Crystal  Space group  Case  Method  Remark  CBM effective mass [m_0]  expt.
MgCaO$_2$  R-3m, No. 166  ε$_{biax}$ = +1% in the (11-20) plane  GGA-PBE  -  0.35  -
LuY$_2$O$_4$Cl  P4/mmm, No. 123  under an applied pressure of 9 GPa  GGA-PBEsol  -  0.51  -
Ag2ClF  P4/mmm  -  r²SCAN  -  0.35  -
BAl3N4  P3m1  -  GGA-PBE  -  0.36  -
GeSc$_2$Se$_2$Te$_2$  I-4m2, No. 119  ε$_{biax}$ = -1.2% in the (001) plane  GGA-PBE  -  0.46  -
Hf$_2$ZrTiO$_8$  Cm, No. 8  -  r²SCAN  -  1.18  -
matlockite (PbFCl)  P4/nmm, No. 129  under an applied pressure of 6 GPa  revPBE  -  0.39  -
moissanite-6H (SiC)  -  -  GFN1-xTB (tight binding)  -  0.61  electron mass 0.69 m_e (6H)
NaTlO  P6$_3$mc, No. 186  -  r²SCAN  -  0.29  -
Lu$_2$TaNbO$_8$  P2, No. 3  -  SCAN  -  3.71  -
BeZnSeTe  P3m1, No. 156  -  RPBE  -  0.19  -
Cd4S3Se  P3m1  -0.5% biaxial strain in the (0001) plane  GGA-PBE  -  0.10  -
W$_3$MoSe$_6$Te$_2$  Pmm2, No. 25  under uniaxial strain of +2% in the [001] direction, other dimensions fixed  LDA  doubtful: the k-points may have missed a band edge, or a crossing of bands  0.63  -
GaAlO$_3$  Cm, No. 8  [100] axis strained uniaxially by +3%  GGA-PBE  -  0.30  -
CaMnTe$_2$  C2/m, No. 12  -  r²SCAN  doubtful  0.44  -
RbKMg2F6  Fm-3m  -  vdW-DF2  -  0.50  -
Pb$_2$HfSnO$_6$  Fm-3m, No. 225  under an applied pressure of 4.5 GPa  GGA-PBE  -  0.29  -
NaBiS2  R-3m  -  r²SCAN  -  0.27  -
HgZnSSe  P3m1, No. 156  -  GGA-PBEsol  doubtful: the gap is so narrow that the bands may be inverted  0.03  -
minium (Pb$_3$O$_4$)  -  [100] axis strained uniaxially by -2%  GGA-PBEsol  -  0.37  -
InAl3O6  R3  -  optB88-vdW  -  0.36  -
MgCdZn$_3$Se$_5$  R3m, No. 160  lattice fixed to that of MgCdZn$_3$S$_5$  GGA-PBEsol  -  0.12  -
MgZn$_3$O$_4$  Pm, No. 6  +3% shear deformation between [100] and [001]  GGA-PBE  -  0.21  -
cubic perovskite PbZrO$_3$  -  -  GGA-PBEsol  -  0.26  -
Ga$_2$GeSiO$_7$  Cm, No. 8  -  r²SCAN  -  0.33  -
cubic diamond (C)  -  under an applied pressure of 4 GPa  r²SCAN  -  0.38  C (diamond, Fd-3m) at ambient pressure: electron mass 0.386 m_e (single crystal, conductivity, time-resolved cyclotron resonance)
ScInN$_2$  R-3m, No. 166  -  GGA-PBEsol  -  0.71  -
Li$_2$VNbO$_6$  Amm2, No. 38  lattice fixed to that of Li$_2$TaNbO$_6$  GGA-PBE  doubtful  6.75  -
GeSn$_3$O$_4$  Cm, No. 8  -  r2SCAN+rVV10  -  0.36  -
Zr$_2$S$_3$Se  P3m1, No. 156  -  LDA  doubtful: the gap is so narrow that the bands may be inverted  0.47  -
Hf3S4Se2  Cm  -0.5% biaxial strain in the (010) plane  PBE+D3(BJ)  doubtful  0.50  -
LuNbO4  P21  -  r²SCAN  -  1.82  -